DFT results

scheelite-type GdLiF4 by AM05 => isotropic shear modulus 30.4 GPa, isotropic Young's modulus 80.6 GPa, isotropic Poisson's ratio 0.323, elastic constant C11 109 GPa, elastic constant C12 49.5 GPa, elastic constant C13 57.5 GPa
C-type Y2O3 by revPBE+D3 => energy of formation -3.58 eV/atom; vs measured: formation enthalpy -1905.3 kJ/mol (298 K)
α-Sn [Fd-3m] by RPBE => bulk modulus 32 GPa; vs measured: bulk modulus 42.6 GPa (α (diamond cubic))
rock salt CsF [Fm-3m] by MS2 => bulk modulus 24 GPa; vs measured: bulk modulus 23.5 GPa (NaCl structure, 298 K, adiabatic)